DFT results

wurtzite AlN (P63mc), Y on Al's site next to Zn on Al's site, charge 0, spin 1/2, about Cs symmetry, nucleus: N with 4 Al at 1.85 to 1.91 Å, 2.85 Å from the atom with the most spin, mean of 2 alike | hybrid DFT (HSE06) | isotropic hyperfine parameter A_iso of ¹⁴N 0.80 MHz | axial part b of the ¹⁴N hyperfine interaction (A∥ = a_iso + 2b) 1.45 MHz | ¹⁴N quadrupole coupling constant e²qQ/h -0.33 MHz | η_Q 0.46 | Voronoi spin population of the atom 0.023 electrons | site-projected net spin of s character (PAW sphere) 0.001 electrons